Compound; Space group; Theory; Theoretical Eg sampled on the k-grid (possibly larger than the full-zone gap, set to 0 when less than 0.1 eV) [eV]
Ba3ScVO6; C2/c; r²SCAN; 0.00